Simulation summary

We ran r2SCAN+rVV10 on Mg/Nb co-doped tetragonal HfO2 (P42/nmc) with 6.25% Mg and 12.5% Nb on the cation sites (no applied stress, one SQS realization with cell contents Hf26Nb4Mg2O64) (remark: the tetragonal cell is distorted, and is tetragonal only on average; the cell is held, and may deform if free) and found that its mean Born effective charge of Nb is 6.15 e, its mean Born effective charge of Hf is 5.26 e, its mean Born effective charge of Mg is 2.33 e and its mean Born effective charge of O is -2.60 e.